| Crystal | Space group | Case | Functional | Energy gap at the r²SCAN+U level with its own on-site U and no intersite V [eV] |
|---|---|---|---|---|
| VSrNaF<sub>6</sub> | P2<sub>1</sub>2<sub>1</sub>2<sub>1</sub> | element: V | r²SCAN+U (U by linear response) | 4.92 |
| MnCuO<sub>2</sub> | C2/m | element: Mn | r²SCAN+U (U by linear response) | 0.41 |